First-principles data

| Crystal | Symmetry | Theory | E_f [eV per atom] |
|---|---|---|---|
| cubic Rb2AgBiI6 | Fm-3m | DFT-HSE06 | -0.91 |